Simulation summary

| compound | symmetry | system | theory | remark | result |
|---|---|---|---|---|---|
| strontium magnesium zirconium nitride SrMg2Zr3N6 | C2/m | - | SCAN | doubtful: it includes the strain energy of another functional's geometry | formation enthalpy -1.6 eV per atom |
| hafnium titanium tin carbide Hf2TiSnC4 | P3m1 | - | MACE-MPA-0+D3(BJ) (machine-learned potential) | - | min. optical phonon freq. at Γ (imag. as negative) 61.41 cm-1 |
| As2 Ba2 O1 Sr2 | I4/mmm | - | MACE-MPA-0 (machine-learned potential) | without LO-TO splitting | top zone-centre optical mode 279 cm-1 |
| As1 B3 Bi3 In1 | Amm2 | - | HISS | - | calculated smallest direct gap 0.228 eV |
| TiAuAl | F-43m | - | PET-OMAD-S (machine-learned potential) | - | bulk modulus K 134 GPa |
| Ag1 Cu1 Hg1 Se4 Sn1 | I-4 | - | PET-OMAD-S (machine-learned potential) | - | Voigt–Reuss–Hill shear modulus 15.09 GPa; Young's modulus (Voigt–Reuss–Hill average) 41.49 GPa; elastic stiffness coefficient c11 67.62 GPa; elastic stiffness coefficient c12 50.72 GPa; elastic stiffness coefficient c13 49.00 GPa; elastic stiffness coefficient c33 62.99 GPa |
| As3 Ga7 P3 Sb1 | R3m | - | GW (G₀W₀@r²SCAN) | - | calculated smallest direct gap 0.871 eV |
| Al1 As1 H1 Na1 | P63mc | pressure: 6 GPa | HSE06 | - | min. optical phonon freq. at Γ (imag. as negative) 78.00 cm-1 |